Simulation summary

We ran rev-vdW-DF2 on Fe on Mo's site beside O on S's site in free-standing monolayer 2H-MoS2 and found that its ground-state charge for electron chemical potential at midgap is 0.00 e.